DFT results

Crystal & Space group & Method & Lowest optical phonon at the zone centre (negative if imaginary) [cm⁻¹] \\
\hline
Ga7AlN2As6 & R3m & MACE-MPA-0 (machine-learned potential) & 29.94 \\